Formula & Space group & Case & Functional & Remark & Result & experiment \\
\hline
cubic CoFe & Pm-3m & +1% strain applied along the [111] axis & rSCAN & - & average DOS within approximately ±0.2 eV of the Fermi level 0.375 states/eV per atom; average Fermi velocity 5.558 10⁵ m/s; spin polarization near EF -26.46 %; max. atomic spin moment ms 3.046 Bohr magnetons; elastic strain energy 1.124 meV per atom; stress along the uniaxial loading direction (positive for tension) 3.272 GPa & unstrained Fe0.5Co0.5 (B2, Pm-3m): ordered moment = 3 μB (for Fe, ordered alloy, approximate value, polarised neutron diffraction) \\
rhombohedral VNbSiN & R3m & at 4.5 GPa & WC & - & average DOS within approximately ±0.2 eV of the Fermi level 0.955 states/eV per atom; average Fermi velocity 2.974 10⁵ m/s & - \\
trigonal HfTi₂CN₂ & P3m1 & lattice parameters set to HfZr₂CN₂ values & PBEsol & - & average DOS within approximately ±0.2 eV of the Fermi level 0.427 states/eV per atom & - \\
monoclinic Cs₃Bi₂ & C2/c & -1% strain applied along the [100] axis & revPBE & - & average DOS within approximately ±0.2 eV of the Fermi level 1.177 states/eV per atom & - \\
hexagonal silicon carbide & P6₃/mmc & - & PBE & - & average DOS within approximately ±0.2 eV of the Fermi level 0.115 states/eV per atom & - \\
Ti₂CCl₂ MXene & - & - & rVV10 & - & average DOS within approximately ±0.2 eV of the Fermi level 0.325 states/eV per atom & - \\
copper & - & - & r2SCAN & - & average DOS within approximately ±0.2 eV of the Fermi level 0.277 states/eV per atom; average Fermi velocity 11.77 10⁵ m/s & - \\
monoclinic Ti₂SiTe₆ & C2/m & - & rev-vdW-DF2 & - & average DOS within approximately ±0.2 eV of the Fermi level 0.421 states/eV per atom & - \\
tetragonal Mg₂CuZnO₄ & P4mm & lattice parameters set to Mg₂CdZnO₄ values & PBE & - & average DOS within approximately ±0.2 eV of the Fermi level 0.237 states/eV per atom; spin polarization near EF -51.93 %; max. atomic spin moment ms 0.466 Bohr magnetons & - \\
orthorhombic TaTi₂PtSi₄ & Pmmm & - & PBE+SOC & - & average DOS within approximately ±0.2 eV of the Fermi level 0.741 states/eV per atom & - \\
rock-salt scandium monosulfide & - & (001) plane strained biaxially by -1% & r2SCAN & - & average DOS within approximately ±0.2 eV of the Fermi level 0.506 states/eV per atom; average Fermi velocity 7.541 10⁵ m/s; elastic strain energy 3.294 meV per atom; avg. in-plane stress (+ = tension) -2.909 GPa & - \\
tetragonal CuRhAl₂ & P4/mmm & at 12 GPa & PBE & - & average DOS within approximately ±0.2 eV of the Fermi level 0.269 states/eV per atom; average Fermi velocity 7.676 10⁵ m/s & - \\
rhombohedral CuBiSe₂ & R3m & - & AM05 & - & average DOS within approximately ±0.2 eV of the Fermi level 0.416 states/eV per atom; average Fermi velocity 4.204 10⁵ m/s & - \\
TiMo3Al2C2 & P3m1 & -1% uniaxial strain along [0001] & PBEsol & doubtful: the k-mesh, or the interpolation on it, may be too coarse & average DOS within approximately ±0.2 eV of the Fermi level 0.359 states/eV per atom & - \\
hexagonal Hf₃Pt & P6₃/mmc & - & r2SCAN & - & average DOS within approximately ±0.2 eV of the Fermi level 0.901 states/eV per atom & - \\
rock-salt LaTe & Fm-3m & - & LDA & - & average DOS within approximately ±0.2 eV of the Fermi level 0.564 states/eV per atom; average Fermi velocity 8.338 10⁵ m/s; VRH shear modulus G 24.36 GPa; Hill-averaged Young's modulus 65.19 GPa; elastic constant C11 174.9 GPa; elastic constant C12 13.32 GPa & - \\
Zr2InC MAX phase & P63/mmc & - & r²SCAN+rVV10 & - & average DOS within approximately ±0.2 eV of the Fermi level 0.258 states/eV per atom & - \\
LiSnTeSe & R3m & on the lattice of AgSnTeSe & PBE & - & average DOS within approximately ±0.2 eV of the Fermi level 0.347 states/eV per atom; average Fermi velocity 5.906 10⁵ m/s & - \\
Sn3As2 & Pn-3m & at 1.5 GPa & r2SCAN & doubtful: the k-mesh, or the interpolation on it, may be too coarse & average DOS within approximately ±0.2 eV of the Fermi level 0.273 states/eV per atom & - \\
cubic perovskite CaMoO₃ & Pm-3m & at 6 GPa & PBEsol & - & average DOS within approximately ±0.2 eV of the Fermi level 0.334 states/eV per atom & - \\
Ti2TaNbN4 & P2/m & at 8 GPa & MS2 & - & average DOS within approximately ±0.2 eV of the Fermi level 0.414 states/eV per atom & - \\
cubic hafnium nitride & Fm-3m & lattice parameters set to NbN values & LDA & - & average DOS within approximately ±0.2 eV of the Fermi level 0.276 states/eV per atom; average Fermi velocity 11.78 10⁵ m/s & - \\
YTe & P63/mmc & - & revPBE & - & average DOS within approximately ±0.2 eV of the Fermi level 0.764 states/eV per atom; average Fermi velocity 3.877 10⁵ m/s; relative energy E_rel (reference: P-6m2 structure) -32.70 meV per atom & - \\
rock-salt InSe & Fm-3m & - & SCAN & - & average DOS within approximately ±0.2 eV of the Fermi level 0.482 states/eV per atom; average Fermi velocity 8.537 10⁵ m/s; VRH shear modulus G 15.12 GPa; Hill-averaged Young's modulus 42.07 GPa; elastic constant C11 76.08 GPa; elastic constant C12 58.90 GPa & - \\